DFT results

CdMgCa₄P₂As₂ (Cm, No. 8)
functional: TASK
electron band mass: 0.43 m₀

Zn₃Cd₂SSe₄(100) slab (C2, No. 5), thickness t = 4.6 Å
functional: HISS
VBM depth below vacuum: 6.84 eV

AgPtLa₂Mg₄ (Amm2, No. 38), neutral missing magnesium atom (next to 2 Ag, 5 La, 4 Mg and 1 Pt), 32 atoms/cell
functional: HSE06 hybrid DFT
DOS within ~0.4 eV of E_F: 0.510 states/eV per atom

AlZn₈Sc₃ (R3m, No. 160), silicon atom occupying an aluminum lattice site, 1 of 4 replaced
functional: r2SCAN meta-GGA
lattice constant a: 5.198 Å
c lattice constant: 25.16 Å
mean dopant-site bond length (CN = 16): 3.112 Å
volume change per atom: 1.125 %

Rh₃BaGe₂ (P6/mmm, No. 191), lanthanum atom occupying a barium lattice site, 1 of 6 replaced
functional: HISS
DOS within ~0.4 eV of E_F: 0.239 states/eV per atom

LiC2HO2 (P-1), (010) surface, 14.1 Å film
functional: PET-OMAD-S (machine-learned potential)
surface energy: 0.31 J m-2

Mg₂BaO₃(100) slab (Immm, No. 71), thickness t = 7.1 Å
functional: r2SCAN meta-GGA
surface energy: 1.32 J m-2

Al₂Co₃Mo₃ (R32, No. 155), silicon atom occupying an aluminum lattice site, 1 of 8 replaced
functional: r2SCAN meta-GGA
lattice constant a: 6.932 Å
c lattice constant: 7.593 Å
mean dopant-site bond length (CN = 13): 2.665 Å
volume change per atom: -0.506 %

InGaAlSb3 (P3m1), Hg substituting for In (site 1 of 2), 1 in 6
functional: PET-MAD-S 1.6 (machine-learned potential)
energy of substitution: 0.83 eV

NiFe₅Hf₆(001) slab (Immm, No. 71), thickness t = 19.8 Å
functional: SevenNet-0 (machine-learned potential)
surface energy: 2.13 J m-2

AgAlSe2 (P-4m2), Cd substituting for Ag, 1 in 8
functional: SevenNet-0 (machine-learned potential)
energy of substitution: -0.61 eV

Hf₂S₃Se (P2₁/m, No. 11)
functional: rVV10
remark: without LO-TO splitting
highest-frequency Γ mode without LO–TO splitting: 312 cm-1

Al₃PAs₂(010) slab (Imm2, No. 44), thickness t = 17.9 Å
functional: DFT (PBEsol)
surface energy: 0.82 J m-2

YGaF6 (Fm-3m), Lu substituting for Y, 1 in 8
functional: r2SCAN meta-GGA
lattice constant a: 8.100 Å
mean dopant-site bond length (CN = 6): 2.136 Å
volume change per atom: -0.397 %

Al₄RhEuSi₂ (P4/mmm, No. 123), ruthenium atom occupying a rhodium lattice site, 1 of 4 replaced
functional: DFT (PBEsol)
DOS within ~0.4 eV of E_F: 0.573 states/eV per atom
DOS spin polarization near E_F: 54.88 %
total spin magnetic moment of the cell: 27.37 μB
largest on-site spin moment: 6.731 μB

NiPtFe₂ (I4/mmm, No. 139)
functional: HSE06 hybrid DFT
remark: doubtful: it includes the strain energy of another functional's geometry
E_form: -0.38 eV per atom

Ga₂Sr₅Sb (Fmmm, No. 69)
functional: optB86b-vdW
DOS within ~0.4 eV of E_F: 0.846 states/eV per atom

Fe₂NbZrAsP (Pmn2₁, No. 31)
functional: r2SCAN meta-GGA
average distance between As and its 9 nearest neighbours: 2.556 Å

RhTaZr₂ (P4/mmm, No. 123)
functional: vdW-DF3-opt2
DOS within ~0.2 eV of E_F: 0.889 states/eV per atom
mean Fermi speed: 3.615 10⁵ m/s

LuSF (R-3m), (11-20) surface, 3.9 Å film
functional: DFT (PBEsol)
CBM depth below vacuum: 3.57 eV

Mo₁₄WNb (P4/mmm, No. 123), neutral hydrogen at an interstitial site, 32-atom simulation cell, with respect to the elemental phases
functional: MS1
remark: doubtful: it includes the strain energy of another functional's geometry
defect formation enthalpy ΔH_f: 0.57 eV

Ti₄Hf₃N₇ (R3̄m, No. 166), hydrogen atom occupying a nitrogen lattice site (site 4 of 4), 4.76% H doping
functional: DFT (PBEsol)
DOS within ~0.4 eV of E_F: 0.364 states/eV per atom

AlInPSb(112̄0) slab (R3m, No. 160), thickness t = 8.4 Å
functional: DFT (PBEsol)
VBM depth below vacuum: 4.95 eV

Y₄Mg₅Ca(101) slab (P4/mmm, No. 123), thickness t = 11.1 Å
functional: PET-OMAD-S (machine-learned potential)
surface energy: 0.90 J m-2

CoCr₃, slab cut parallel to the (001) plane, around 8 Å thick, {110} surface in the parent cubic setting, substitutional Ni on the outermost Co sites
functional: DFT (PBEsol)
remark: doubtful
⟨d_NN⟩: 2.370 Å
thickness between the outermost atoms: 6.012 Å
nearest-neighbour distance from a substitution site to the rest of the slab: 2.384 Å

AuV₈(110) slab (I4/mmm, No. 139), thickness t = 6.3 Å
functional: vdW-DF3-opt1
remark: doubtful: it includes the strain energy of another functional's geometry
surface energy: 3.33 J m-2

Pd₄Ti(110) slab (I4/m, No. 87), thickness t = 4.4 Å
functional: HSE06 hybrid DFT
remark: doubtful: it includes the strain energy of another functional's geometry
surface energy: 1.72 J m-2

tetragonal PdO (P42/mmc), neutral Pd vacancy, 32-atom cell, O-rich
functional: MACE-MPA-0 (machine-learned potential)
defect formation enthalpy ΔH_f: 0.19 eV

Al₅In₃P₈ (R3m, No. 160), titanium atom occupying an aluminum lattice site (site 4 of 5), 1 of 20 replaced
functional: DFT-LDA
total spin magnetic moment of the cell: 1 μB
largest on-site spin moment: 0.782 μB

AgLa₂Si(010) slab (P2₁/m, No. 11), thickness t = 6.6 Å
functional: HSE06 hybrid DFT
DOS within ~0.2 eV of E_F: 0.789 states/eV per atom

Pt₃Co₂(110) slab (I4/mmm, No. 139), thickness t = 5.7 Å
functional: PBEsol+DMFT
largest long-lived d-shell local moment in the paramagnetic state: 1.795 μB
largest unscreened (instantaneous) d-shell local moment: 1.984 μB

Zn₅MgSSe₅ (Pm, No. 6), neutral missing zinc atom (site 1 of 5), 24 atoms/cell
functional: r2SCAN meta-GGA
remark: doubtful: the moment doesn't fit the electron count, so bands are partly filled on this k-mesh
total spin magnetic moment of the cell: 0.804 μB
largest on-site spin moment: 0.124 μB